4H-carborundum, substitutional Na on the Si site (NaSi), polytype 4H, quasicubic silicon site, charge-neutral with 3 unpaired electrons, 1×10^20 defects per cm³, mean over all directions / r2SCAN + T-matrix and Boltzmann transport (remark: this method missed its lab check; leaves out scattering by the defect's spin or reorientation; the change in the bonds probably reaches beyond the atoms calculated) / lattice thermal conductivity at 300 K with a boundary scattering length of 20 nm 23.5 W/(m K) / lattice thermal conductivity at 300 K with a boundary scattering length of 100 nm 48.0 W/(m K) / lattice thermal conductivity at 300 K with a boundary scattering length of 1000 nm 84.3 W/(m K)